Calculated properties

MgHgTe2 [Pmn21] by r²SCAN-L → m$_e$* 0.09 mₑ
orthorhombic MgOsO$_4$ [Pnc2] by MACE-MPA-0 (machine-learned potential) (remark: without LO-TO splitting) → ω$_{max}$(Γ) 677 cm⁻¹